Calculations on Ti2As (I4/mmm, No. 139) with DFT (LDA) yield a N(E) within ~0.2 eV of EF of 0.733 states/eV per atom.
Calculations on KInCl3 (R3, No. 146) ((0001) in-plane biaxial strain of +0.5%) with PET-OMAD-S (machine-learned potential) yield a V/N of 31 Å^3/atom.
Calculations on LiS8 (P-1, No. 2) with optB88-vdW (remark: doubtful: the cells may differ in a second way, such as a distortion that only some of them made, so their differences needn't come from the stated change) yield a min. optical phonon freq. at Γ (imag. as negative) of 59.67 cm⁻¹.
Calculations on AlB2-type HfB2 (P6/mmm) with r2SCAN+SOC yield a N(E) within ~0.2 eV of EF of 0.096 states/eV per atom.